* clean platinum (111) surface, reaction Hf(MeCp)2Me2 → Hf(MeCp)2Me* + Me* (Hf(MeCp)2Me2 = dimethylbis(methylcyclopentadienyl)hafnium), in-plane cell area 1.07 nm²: r²SCAN+rVV10 (remark: its electronic state is in doubt) Hf–C separation at the saddle point for the bond that breaks 3.24 Å, lower bound on ν_imag of the transition state 362 cm-1
* clean TiN(100) surface, reaction HfCp2Me2 → Hf(C5H5)2Me* + Me* (HfCp2Me2 = bis(cyclopentadienyl)dimethylhafnium), in-plane cell area 1.16 nm²: r²SCAN+rVV10 Hf–C separation at the saddle point for the bond that breaks 2.65 Å, lower bound on ν_imag of the transition state 136 cm-1